DFT results

| crystal | space group | case | method | lowest optical-branch frequency at the BZ center (negative for an imaginary mode) [cm⁻¹] |
|---|---|---|---|---|
| MnFePt2Ni4 | Pmmm | - | PET-OMat-S (machine-learned potential) | 99.54 |
| zinc-blende ZnS | F-43m | +3% biaxial strain in the (001) plane, other dimensions held | Stillinger-Weber (force field) | 446.4 |